First-principles data

HSE06 gives HfIrLiPb (F-43m) a calculated energy gap of 1.54 eV.
r2SCANh predicts that BaLu2O4 (Fd-3m) has a calculated energy gap of 4.22 eV.